Calculated properties

formula, symmetry, system, theory, remark, result
Si(100)-(2×1) passivated with one H per dimer atom (two per dimer), -, "etch step (*Ge)(*Si)(*SiH)SiF + HF(g) → (*Ge)(*SiH)SiF2 + *SiH (HF breaking the Si-Si back bond; Ge in place of one of the site's Si neighbours), 1.18 nm² cell", transition-state theory on HSE06-D3(BJ)//r2SCAN+rVV10, r2SCAN+rVV10 missed its lab check on barriers, log10 of the reaction rate per free site (s⁻¹) from the gas at 1 Torr and 25 °C -19.4; log10 of the reaction rate per free site (s⁻¹) from the gas at 1 Torr and 250 °C -9.8; log10 of the reaction rate per free site (s⁻¹) from the gas at 1 Torr and 600 °C -4.6; log10 of the rate constant (s⁻¹) from the adsorbed state at 25 °C -14.7; log10 of the rate constant (s⁻¹) from the adsorbed state at 250 °C -3.1; log10 of the rate constant (s⁻¹) from the adsorbed state at 600 °C 3.0
aqueous-phase Si–Ge bond scission by OH⁻ in the Si(OSiH₃)₂(GeH₃)-GeH₃ model cluster for SiGe under native oxide, -, "3 further explicit waters, etchant at 1 mol/L, associative path", r2SCAN-D4/SMD//B3LYP-D4, this method missed its lab check; the change with temperature is unreliable; ωB97M-V's barriers for Ge and SiGe are far above those from measured etch rates, log10 of the pseudo-first-order Eyring rate constant per bond in s⁻¹ at 80 °C and 1 mol/L etchant 6.5
alpha-quartz SiO2, P3221, "F on O's site next to interstitial H, charge +1, spin 1/2, about C1 symmetry, nucleus: O with 2 Si at 1.61 to 1.62 Å, 2.32 Å from the atom with the most spin", r2SCAN on HSE06 geometries, this charge is never the stable one; in a test radical the isotropic part was over 25% off the all-electron value, ¹⁷O hyperfine coupling (A_xx + A_yy + A_zz)/3 -16.9 MHz; anisotropic part b of the ¹⁷O hyperfine interaction (A∥ = a_iso + 2b) -4.97 MHz
WSi₂ (tungsten silicide), I4/mmm, "C11b structure, in shear on (011) along [100], other stresses relaxed", r²SCAN, -, relative change in shear-plane spacing at 1.4% shear strain 0.0 %; relative change in shear-plane spacing at 3.5% shear strain 0.1 %; relative change in shear-plane spacing at 7% shear strain 0.5 %; relative change in shear-plane spacing at 10.5% shear strain 1.1 %; relative change in shear-plane spacing at 14% shear strain 2.0 %
"OH-covered m-HfO₂(1̄11) with 2.3 nm⁻² on-top and 2.3 nm⁻² bridge-bonded OH, after one-for-one F-for-OH exchange of 3.1 OH nm⁻²", -, 1.31 nm² cell, r2SCAN+rVV10, -, surface-modification-induced change in vacuum level relative to the electrostatic potential at the slab center 0.59 eV
reaction Nb(N(CH3)2)* → Nb(CH3NCH2)* + H* on Si-terminated NbSi2(10-12), -, -, harmonic transition-state theory on optB88-vdW//rev-vdW-DF2, "the same calculation in rev-vdW-DF2 missed its lab check on barriers; the barrier may be too low, as DFT didn't follow the whole path", log10(k_f/s⁻¹) at 200 °C 3.0; log10(k_f/s⁻¹) at 300 °C 4.7; log10(k_f/s⁻¹) at 400 °C 5.9; log10 of the reverse reaction rate per site in s⁻¹ at unit coverages and 300 °C 6.2
gas-phase dissociative ionization e⁻ + MeCH=NH → CH2CHNH + H⁺ + 2 e⁻, -, parent molecule: ethanimine, r2SCAN-D4//ωB97X-D3(BJ), -, thermochemical onset at 0 K 17.25 eV
reaction 1/2 [Ta(CH3O)5]2(g) + 8 AlH3(N(CH3)3)(g) → Al3Ta(s) + 5 AlH2(CH3O)(g) + 8 N(CH3)3(g) + 7 H2(g), -, -, ωB97M(2) with measured sublimation enthalpies and rev-vdW-DF2's formation energy of the solid, the same calculation in ωB97M-V missed its lab check, Δ_rH(298 K) 4.78 eV
amorphous form of InGaZnO₄, -, "In atom (bonded to 4 O and 1 H; to 4 O without the defect; 1.81 Å from the defect) at an O vacancy holding one H (charge -1; as H on metal; the missing O was bonded to 3 In and 1 Ga; nearest metals In at 1.6 Å, In at 1.8 Å, In at 2.2 Å, Zn at 3.5 Å and Ga at 3.6 Å)", LAK on r2SCAN geometries, "such values missed their lab check, which had only other elements; a learned potential made the glass; metals trap two of the electrons, and in HSE06 such forms are almost never as stable as charge +1", ¹¹⁵In NMR quadrupolar coupling parameter C_Q -188 MHz
cyclo[CCHCHCHCHCH] adsorbed on Al-terminated γ-TiAl(110), -, -, rev-vdW-DF2, this method missed its lab check, reaction energy of formation from gaseous CH₄ and gaseous H₂ 6.64 eV
intermetallic Sr₂Bi₃, Pnna, "r2SCAN structure, axes c < b < a", r2SCAN + Boltzmann transport with a constant mean free path, "not checked against measurements; without dispersion, so weakly bound layers or chains may lie too far apart", "transverse orbital magnetoresistance ratio averaged over three axes for field times mean free path of 100 T nm 3.5 %; transverse orbital magnetoresistance ratio averaged over three axes for field times mean free path of 1000 T nm 130 %; orbital Δρ/ρ (B ∥ I, three-axis average, Bℓ = 100 T nm) 1.0 %; orbital Δρ/ρ (B ∥ I, three-axis average, Bℓ = 1000 T nm) 9.3 %"
the gas-phase dissociative ionization e⁻ + Nb(O)Me2 → NbMe2⁺ + O + 2 e⁻, -, -, ωB97M-V//ωB97X-D3(BJ), not checked against measurements, thermochemical onset at 0 K 14.30 eV
Ge in place of one Ni atom 0.5 Å below the Ni/Si-terminated NiSi(111) surface, -, axes b < a < c, rev-vdW-DF2, a host atom moved far off its site, Ge height above the topmost atoms of the clean surface -0.38 Å; Ge off-centering distance 0.26 Å; nearest Ge–Ni separation 2.48 Å; nearest Ge–Si separation 2.58 Å; partial charge on Ge from Bader analysis 0.04 e; largest shift in a host atom's position 1.32 Å
Ga dangling bond with two As and one O back-bond near the Al₂O₃/Ga-terminated GaAs(001) interface, -, "0.5 Å into the GaAs from interface 2, the lower cation-terminated (001) face of GaAs against Al2O3, total charge 0, reaction: Ga• + H2 → Ga-H + H", r²SCAN, "one path at one site in one model; the released atom ends up bonded, not free; not checked against measurements", "energy of the initial state with respect to the neutral dangling bond plus free H₂ 0.26 eV; transition-state energy relative to the isolated neutral dangling bond and gas-phase H₂ 0.85 eV; energy of the final state with respect to the neutral dangling bond plus free H₂ 0.34 eV; ΔE(∞), reactants and products each at infinite separation 1.39 eV"
isolated Ru adatom on Cu(100) covered with 0.25 ML of C, -, -, r2SCAN+rVV10, "this method missed its lab check on metal adatoms; the added element's arrangement is assumed; one such structure, met by chance", "atomic adsorption energy with respect to the isolated atom, once incorporated into or reconstructing the surface -5.091 eV"
amorphous In-Ga-Zn oxide (In:Ga:Zn = 1:2:1), -, "In atom (neighbours O at 2.19, 2.19, 2.22, 2.25 and 2.31 Å; H at 1.75 Å; nearest metal Zn at 2.94 Å; 1.75 Å from the defect) at interstitial H (charge -1; as H on metal; nearest metals In at 1.8 Å, Ga at 2.2 Å, Ga at 2.7 Å, Zn at 3.1 Å and In at 3.1 Å)", HSE06 ΔSCF on r2SCAN geometries, "not checked against measurements; a learned potential made the glass; usually not the lowest form at this charge; without the cell's charged background, about 0.2 eV higher per unit of positive charge", In 3d binding energy relative to the average for indium in the defect-free film -0.24 eV